Simulation summary

crystal; system; theory; remark; IR band intensity per simulation cell (electric field along the surface normal) [km/mol]
H2S/zb-ZnS(110) (one molecule per top-layer Zn, 1/3 dissociated into SH and H); band of the Zn-S stretch of SH bonded to Zn (one mode per cell) at the reacting site before the step S-H* + MoO2Cl2 → S-MoO2Cl* + HCl, 1.2 nm² cell; rev-vdW-DF2; "not checked against measurements; less sure, as it couples to atoms that were held"; 3.5
otherwise H-covered Si(110); band of the bend of SiH bonded to Ge and two Si (2 modes per cell) beside the reacting site before the step SiHCl3(g) → SiHCl2* + Cl* (at two bonded surface atoms (bare Ge and bare Ge)), 1.3 nm² cell; GGA-PBEsol; not checked against measurements; 0.5